tetragonal YbY2O4Cl (P4/mmm) by r2SCAN => net magnetization 0.00 Bohr magnetons per atom
monoclinic ordered In0.5Al0.5N (Cm) by r2SCAN => net magnetization 0.00 Bohr magnetons per atom